DFT results

r2SCAN+rVV10 predicts that a Cl atom (bonded to 3 Ru of the surface) of reacted HfCp2Cl2 (split into C10H10ClHf (on Ru) and Cl (on Ru)) on pristine ruthenium (0001) substrate (surface coverage 0.99 nm⁻²) (remark: other products may be lower) has a minimum Cl–Ru bond distance to the substrate of 2.50 angstrom, a distance from Cl to the farthest surface Ru atom bonded to it of 2.51 angstrom and a height along the surface normal, measured from the adsorbate-free slab's topmost heavy atom of 2.0 angstrom.